{"compound": "orthorhombic CuGaSTe", "space_group": "No. 24", "method": "DFT (PBEsol)", "volume [Å³/atom]": 22.3}
{"compound": "tetragonal cadmium germanium nitride", "space_group": "No. 119", "method": "TM", "volume [Å³/atom]": 20.3}